DFT results

rhodium indium silicide Rh2InSi (Pmmn)
functional: r²SCAN+rVV10
formation energy: -0.68 eV per atom

CuPt-ordered GaAlAs2 (R3m)
functional: r²SCAN+rVV10
formation energy: -0.52 eV per atom

V3WO4(PO4)4 (P2)
functional: r²SCAN+rVV10
formation energy: -2.45 eV per atom

uranium hafnium nitride UHf2N4 (Cmcm)
functional: DFT (r2SCAN)
formation energy: -1.85 eV per atom

CuGePSe (R3m)
functional: DFT (r2SCAN)
formation energy: -0.20 eV per atom

Cd2Sn2Sb3As (C2)
functional: DFT (r2SCAN)
formation energy: -0.11 eV per atom

HfGeTe4 (Cmc21)
functional: vdW-DF3-opt2
formation energy: -0.45 eV per atom

HfTi4N4 (Cm)
functional: r²SCAN+rVV10
formation energy: -1.83 eV per atom

scandium aluminum nitride ScAl7N8 (Cm)
functional: DFT (r2SCAN)
formation energy: -1.61 eV per atom

Mg4PdAl3Cr4S16 (P2/m)
functional: hybrid DFT (HSE06)
formation energy: -1.18 eV per atom

AgAlTeS (I212121)
functional: DFT (r2SCAN)
formation energy: -0.64 eV per atom

mercury beryllium telluride Hg3BeTe4 (I-42m)
functional: DFT (r2SCAN)
formation energy: -0.25 eV per atom

NaLuO2 (R-3m)
functional: DFT (r2SCAN)
formation energy: -3.06 eV per atom

Ga7Al8GeSb16 (P1)
functional: HSEsol
formation energy: -0.20 eV per atom

La2Cu3 (Cmcm)
functional: DFT (r2SCAN)
formation energy: -0.17 eV per atom

La2Ni3 (Cmce)
functional: DFT (r2SCAN)
formation energy: -0.27 eV per atom